Calculated properties

## an O vacancy near the interface of amorphous SiO2 on amorphous InGaZnO4 (model 2), 2.3 Å into the amorphous InGaZnO4 from interface 1, total charge +1, reaction: H in the O vacancy → the vacancy + H on a nearby anion
r2SCAN + harmonic transition-state theory results
remark: one path at one site in one model; may include a change elsewhere in the stack; only H's modes are counted; no tunnelling; not checked against measurements
kinetic isotope effect on the forward rate, hydrogen over deuterium (at 125 °C): 1.9
kinetic isotope effect on the forward rate, hydrogen over deuterium (at 400 °C): 1.6

## SiO2/Si0.75Ge0.25(001) strained to Si, Si dangling bond (backed by two Si and one Ge, a centre of the Pb family) near the interface, 0.9 Å into the Si0.75Ge0.25 from interface 1, total charge 0, reaction: Si-H + H2O → Si-OH + H2
r2SCAN + harmonic transition-state theory results
remark: one path at one site in one model; an end point may not be fully relaxed; the reactants have a lower arrangement; only H's modes are counted; no tunnelling; not checked against measurements
kinetic isotope effect on the forward rate, hydrogen over deuterium (at 125 °C): 4.5
kinetic isotope effect on the forward rate, hydrogen over deuterium (at 400 °C): 2.6

## regular Si-O bond near the interface of HfO2/SiO2 on Si(001), 1.7 Å into the amorphous SiO2 from interface 1, the upper (001) face of Si against SiO2, total charge 0, reaction: among the atoms of Si-O + H2, a step that breaks Hf-H and H-H and forms O-H and Si-H
r2SCAN + harmonic transition-state theory results
remark: one path at one site in one model; a more direct path may be much lower; only H's modes are counted; no tunnelling; not checked against measurements
kinetic isotope effect on the forward rate, hydrogen over deuterium (at 125 °C): 1.6
kinetic isotope effect on the forward rate, hydrogen over deuterium (at 400 °C): 1.8
kinetic isotope effect on the reverse rate, hydrogen over deuterium (at 125 °C): 3.3
kinetic isotope effect on the reverse rate, hydrogen over deuterium (at 400 °C): 2.2

## host O atom near the interface of a-HfO2 on a-InGa3Zn2O8, 2.6 Å into the amorphous InGa3Zn2O8 from interface 2, total charge +1, reaction: O-H → H on another O, sought towards the channel's middle
r2SCAN + harmonic transition-state theory results
remark: one path at one site in one model; only H's modes are counted, with one too many at the saddle; no tunnelling; not checked against measurements
kinetic isotope effect on the forward rate, hydrogen over deuterium (at 125 °C): 2.3
kinetic isotope effect on the forward rate, hydrogen over deuterium (at 400 °C): 1.6

## a Ga dangling bond (backed by two As and one O) near the interface of Al2O3 on cation-terminated In0.5Ga0.5As(001), 0.5 Å into the In0.5Ga0.5As from interface 2, the lower cation-terminated (001) face of In0.5Ga0.5As against Al2O3, total charge 0, reaction: Ga-H + H2O → Ga-OH + H2
r2SCAN + harmonic transition-state theory results
remark: one path at one site in one model; an end point may not be fully relaxed; more than one step, with one saddle converged; only H's modes are counted, with one too many at the saddle; no tunnelling; not checked against measurements
kinetic isotope effect on the forward rate, hydrogen over deuterium (at 125 °C): 1.3
kinetic isotope effect on the forward rate, hydrogen over deuterium (at 400 °C): 1.0

## a regular O atom near the interface of amorphous Al2O3 on amorphous InGa3Zn2O8, 1.9 Å into the amorphous Al2O3 from interface 2, total charge +1, reaction: O-H → H on another O, sought towards the channel's middle
r2SCAN + harmonic transition-state theory results
remark: one path at one site in one model; only H's modes are counted; no tunnelling; not checked against measurements
kinetic isotope effect on the forward rate, hydrogen over deuterium (at 125 °C): 3.7
kinetic isotope effect on the forward rate, hydrogen over deuterium (at 400 °C): 2.4

## host O atom near the interface of a-HfO2 on a-In2O3, 0.7 Å into the amorphous HfO2 from interface 2, total charge +1, reaction: O-H → H on another O, sought towards the channel's middle
r2SCAN + harmonic transition-state theory results
remark: one path at one site in one model; only H's modes are counted; no tunnelling; not checked against measurements
kinetic isotope effect on the forward rate, hydrogen over deuterium (at 125 °C): 2.7
kinetic isotope effect on the forward rate, hydrogen over deuterium (at 400 °C): 1.9
kinetic isotope effect on the reverse rate, hydrogen over deuterium (at 125 °C): 3.8
kinetic isotope effect on the reverse rate, hydrogen over deuterium (at 400 °C): 2.4

## regular O atom near the interface of amorphous Al2O3 on bixbyite In2O3(001), 5.2 Å into the amorphous Al2O3 from interface 1, total charge +1, reaction: among the atoms of O-H, a step that breaks Al-O, Al-O and O-H and forms In-O, Al-O, Al-O, Al-O and O-H
r2SCAN + harmonic transition-state theory results
remark: one path at one site in one model; a more direct path may be much lower; only H's modes are counted; no tunnelling; not checked against measurements
kinetic isotope effect on the forward rate, hydrogen over deuterium (at 125 °C): 3.7
kinetic isotope effect on the forward rate, hydrogen over deuterium (at 400 °C): 2.3
kinetic isotope effect on the reverse rate, hydrogen over deuterium (at 125 °C): 3.5
kinetic isotope effect on the reverse rate, hydrogen over deuterium (at 400 °C): 2.3

## threefold-coordinated Ge atom with one dangling bond and three Ge neighbours, near the interface between Al2O3 and Ge(001), 0.6 Å into the Ge from interface 2, the lower (001) face of Ge against Al2O3, total charge 0, reaction: Ge• + H2 → Ge-H + H
r2SCAN + harmonic transition-state theory results
remark: one path at one site in one model; the released atom ends up bonded, not free; an end point may not be fully relaxed; only H's modes are counted; no tunnelling; not checked against measurements
kinetic isotope effect on the forward rate, hydrogen over deuterium (at 125 °C): 5.0
kinetic isotope effect on the forward rate, hydrogen over deuterium (at 400 °C): 2.9

## SiO2/Si(001) interface (model 4), Si dangling bond (backed by three Si, a centre of the Pb family) near the interface, 1.3 Å into the Si from interface 1, total charge 0, reaction: Si• + H2 → Si-H + H
r2SCAN + harmonic transition-state theory results
remark: one path at one site in one model; the released atom ends up bonded, not free; only H's modes are counted; no tunnelling; the same calculation in HSE06 missed its lab check
kinetic isotope effect on the forward rate, hydrogen over deuterium (at 125 °C): 4.5
kinetic isotope effect on the forward rate, hydrogen over deuterium (at 400 °C): 2.8
kinetic isotope effect on the reverse rate, hydrogen over deuterium (at 125 °C): 2.9
kinetic isotope effect on the reverse rate, hydrogen over deuterium (at 400 °C): 2.0

## host O atom near the interface of a-HfO2 on a-InGaZn4O7, 3.7 Å into the amorphous HfO2 from interface 1, total charge +1, reaction: O-H → H on another O, sought towards the channel's middle
r2SCAN + harmonic transition-state theory results
remark: one path at one site in one model; only H's modes are counted; no tunnelling; not checked against measurements
kinetic isotope effect on the forward rate, hydrogen over deuterium (at 125 °C): 3.7
kinetic isotope effect on the forward rate, hydrogen over deuterium (at 400 °C): 2.4
kinetic isotope effect on the reverse rate, hydrogen over deuterium (at 125 °C): 3.6
kinetic isotope effect on the reverse rate, hydrogen over deuterium (at 400 °C): 2.4

## O vacancy in the vicinity of the a-InGaZnO4/a-HfO2 interface, 2.6 Å into the amorphous InGaZnO4 from interface 2, total charge 0, reaction: the O vacancy + H2 → 2 H on its cations
r2SCAN + harmonic transition-state theory results
remark: one path at one site in one model; only H's modes are counted; no tunnelling; not checked against measurements
kinetic isotope effect on the forward rate, hydrogen over deuterium (at 125 °C): 3.7
kinetic isotope effect on the forward rate, hydrogen over deuterium (at 400 °C): 2.5
kinetic isotope effect on the reverse rate, hydrogen over deuterium (at 125 °C): 1.6
kinetic isotope effect on the reverse rate, hydrogen over deuterium (at 400 °C): 1.5